Formula  Symmetry  Case  Functional  Formation energy [eV]
M-YTaO4  C2/c  neutral Ta vacancy, Ta-rich  r2SCAN  14.49